First-principles data

Calculations on MgTiNiIr (F-43m) with r2SCAN yield a C11 of 179 GPa, a C12 of 162 GPa and a C44 of 93.7 GPa.